When C2H6 adsorbed on the α-cristobalite SiO2 (101) surface (4.9 single silanols nm⁻²) (coverage 0.61 per nm², intact) is calculated with RPBE-D3//r2SCAN+rVV10 (remark: the same calculation in r2SCAN+rVV10 missed its lab check), the Ead (negative values indicate attraction to the surface) is -0.23 eV.
When tBuNH2 adsorbed on hydroxylated monoclinic HfO2(-111), with 2.3 terminal OH and 2.3 bridging OH per nm² (coverage 0.76 per nm², intact) is calculated with rev-vdW-DF2//r2SCAN+rVV10 (remark: not checked against measurements), the Ead (negative values indicate attraction to the surface) is -1.38 eV.
We ran rev-vdW-DF2 on HNEt2 adsorbed on Ru(0001), with a quarter layer of O in hcp hollows (2×2) (coverage 0.99 per nm², intact) (remark: not checked against measurements) and found that its Ead (negative values indicate attraction to the surface) is -1.45 eV.
When HI adsorbed on Si(100)-(2×1), with one H on each dimer atom (coverage 0.85 per nm², intact) is calculated with HSE06-D3//r2SCAN+rVV10 (remark: not checked against measurements), the Ead (negative values indicate attraction to the surface) is -0.27 eV.
We ran RPBE on GeH4 on p(2×1)-O/Mo(110), 0.5 ML O in threefold hollows (coverage 0.89 per nm², intact) (remark: not checked against measurements; at best metastable, as a reacted form is lower in r2SCAN+rVV10) and found that its Ead (negative values indicate attraction to the surface) is -0.02 eV.
When HfCp2Me2 adsorbed on β-Si3N4(0001) with 6.0 F and 6.0 NH per nm² (coverage 0.67 per nm², intact) is calculated with r2SCAN+rVV10 (remark: not checked against measurements; at best metastable, as a reacted form is lower in r2SCAN+rVV10), the Ead (negative values indicate attraction to the surface) is -0.60 eV.
When H2O on amorphous Al2O3 with 7.2 OH/nm² (coverage 0.90 per nm², intact) is calculated with RPBE-D3//r2SCAN+rVV10 (remark: not checked against measurements; one small patch, and a learned potential made the glass; the surface is metastable, as it has a lower form), the Ead (negative values indicate attraction to the surface) is -0.72 eV.
When Zn(C2H5)(hfac) adsorbed on Ir(111) (hfac: hexafluoroacetylacetonate) is calculated with RPBE//rev-vdW-DF2 (remark: the same calculation in rev-vdW-DF2 missed its lab check; some starts fell apart, so it may be short-lived), the adsorption energy, with more negative values meaning stronger binding is 0.10 eV and the ΔE_form, energy zero set by solid Zn and CH4, H2O, HF and H2 gases is 12.96 eV.